Q: What does HSE06 on r²SCAN geometries give for Si on P's site at the P core of the 30° Shockley partial in GaP (F-43m) (Burgers vector 1/6⟨112⟩, line along ⟨110⟩, glide plane (111), core structure: glide set, with its core atoms paired along the line, one defect per 15.4 Å of line) (remark: not checked against measurements)?
A: The stable q (core site, E_F − E_V = E_g/2) is -1 e, the thermodynamically stable defect charge state in bulk, midgap Fermi level is -1 e and the 0/-1 charge-state transition energy in the bulk crystal, away from the dislocation, referenced to the bulk valence band edge is 0.14 eV.

Task: estimate the HSE06 on r²SCAN geometries result for P_C at the C core of the Frank partial bounding an intrinsic stacking fault in carborundum (P6₃mc, no. 186) (4H polytype, Burgers vector 1/4[0001], line along ⟨11-20⟩, fault plane (0001), lowest core structure found, one defect per 12.3 Å of line) (remark: not checked against measurements).
Answer: stable q (core site, E_F − E_V = E_g/2) 1 e and thermodynamically stable defect charge state in bulk, midgap Fermi level 1 e

Task: estimate the r²SCAN result for scandium interstitial in amorphous La₂O₃ (Fermi level at mid-gap) (remark: not checked against measurements; a learned potential made the glass).
Answer: minimum-energy charge state q 3 e

Task: estimate the PBEsol on r²SCAN geometries result for an extra Sr atom in hydrogenated amorphous silicon carbide (SiC:H) with 42% H (Fermi level at mid-gap) (remark: not checked against measurements; the glass is a bond-switching model; no lower charge was tried).
Answer: minimum-energy charge state q 0.00 e

Q: What does HSE06 on r²SCAN geometries give for P-site Sb at the 30° In-core Shockley partial in indium(III) phosphide (F-43m, no. 216) (Burgers vector 1/6⟨112⟩, line along ⟨110⟩, glide plane (111), core structure: glide set, with its core atoms paired along the line, one defect per 16.7 Å of line) (remark: not checked against measurements)?
A: The equilibrium charge state q at the dislocation core for E_F = E_VBM + 65% of E_g is 0.00 e and the stable q (bulk site, E_F 65% of the way from VBM to CBM) is 0.00 e.

Q: What does HSE06 on r²SCAN geometries give for La interstitial at the 90° Shockley partial dislocation in elemental silicon (Fd-3m, no. 227) (Burgers vector 1/6⟨112⟩, line along ⟨110⟩, glide plane (111), core structure: glide set, with the single-period reconstruction, one defect per 15.4 Å of line) (remark: not checked against measurements)?
A: The stable q (core site, E_F − E_V = E_g/2) is 1 e, the thermodynamically stable defect charge state in bulk, midgap Fermi level is 1 e, the +3/+2 charge-state transition energy at the dislocation core, referenced to the bulk valence band edge is 0.30 eV, the +2/+1 charge-state transition energy at the dislocation core, referenced to the bulk valence band edge is 0.48 eV, the +3/+1 charge-state transition energy in the bulk crystal, away from the dislocation, referenced to the bulk valence band edge is 0.13 eV and the +1/0 charge-state transition energy in the bulk crystal, away from the dislocation, referenced to the bulk valence band edge is 0.67 eV.

Task: estimate the r²SCAN result for a single Y impurity atom in amorphous BN with sp² bonding (Fermi level at mid-gap) (remark: not checked against measurements; the glass is a bond-switching model).
Answer: minimum-energy charge state q 1 e

Q: What does HSE06 on r²SCAN geometries give for iron interstitial in amorphous Si₃N₄ (Fermi level at mid-gap) (remark: not checked against measurements; a learned potential made the glass; the guest binds to a flaw of the glass in some cells)?
A: The minimum-energy charge state q is 1 e.

Task: estimate the r²SCAN+rVV10 on r²SCAN geometries result for an extra Sc atom in organosilicate glass (SiCOH) with one methyl group to each Si (Fermi level at mid-gap) (remark: not checked against measurements; the glass is a bond-switching model; a higher charge may be more stable).
Answer: minimum-energy charge state q 1 e

Task: estimate the HSE06 on r²SCAN geometries result for Mg on Ga's site at the As core of the Frank partial of vacancy type in GaAs (F-43m) (Burgers vector 1/3⟨111⟩, line along ⟨110⟩, fault plane (111), lowest core structure found, one defect per 16.0 Å of line) (remark: not checked against measurements).
Answer: stable q (core site, E_F − E_V = E_g/2) -1 e and thermodynamically stable defect charge state in bulk, midgap Fermi level -1 e

Q: What does r²SCAN give for rhodium interstitial in amorphous HfAl₂O₅ (Fermi level at mid-gap) (remark: not checked against measurements; a learned potential made the glass)?
A: The minimum-energy charge state q is 1 e.

Q: What does PBEsol on r²SCAN geometries give for aluminum interstitial in amorphous HfAl₂O₅ (Fermi level at mid-gap) (remark: not checked against measurements; a learned potential made the glass)?
A: The minimum-energy charge state q is 3 e.

Task: estimate the r²SCAN result for ruthenium interstitial in amorphous ZnSnO₃ (Fermi level at mid-gap) (remark: not checked against measurements; a learned potential made the glass; the cell was lower at charge +3, which isn't counted; charge or spin leaves the guest in some cells).
Answer: minimum-energy charge state q 4 e

Task: estimate the PBEsol on r²SCAN geometries result for aluminum interstitial in amorphous Hf₂Si₂O₅N₂ (Fermi level at mid-gap) (remark: not checked against measurements; a learned potential made the glass).
Answer: minimum-energy charge state q 3 e

Q: What does HSE06 on r²SCAN geometries give for magnesium interstitial in amorphous WO₃ (Fermi level at mid-gap) (remark: not checked against measurements; a learned potential made the glass)?
A: The minimum-energy charge state q is 2 e.

Task: estimate the PBEsol on r²SCAN geometries result for an extra Ti atom in amorphous HfO2 (Fermi level at mid-gap) (remark: not checked against measurements; a learned potential made the glass; this method may prefer other sites).
Answer: minimum-energy charge state q 4 e

Q: What does r²SCAN give for an extra Ti atom in hydrogenated amorphous silicon carbonitride (SiCN:H) with 21% H (Fermi level at mid-gap) (remark: not checked against measurements; the glass is a bond-switching model; no lower charge was tried; the guest binds to a flaw of the glass in some cells)?
A: The minimum-energy charge state q is 0.00 e.

Q: What does r²SCAN give for an extra Y atom in amorphous silicon oxycarbide with 9% C and no H (Fermi level at mid-gap) (remark: not checked against measurements; the glass is a bond-switching model)?
A: The minimum-energy charge state q is 1 e.

Q: What does HSE06 on r²SCAN geometries give for aluminum interstitial in amorphous GeS₂ (Fermi level at mid-gap) (remark: not checked against measurements; a learned potential made the glass; the cell was lower at charge 0, which isn't counted; the guest binds to a flaw of the glass in some cells)?
A: The minimum-energy charge state q is 1 e.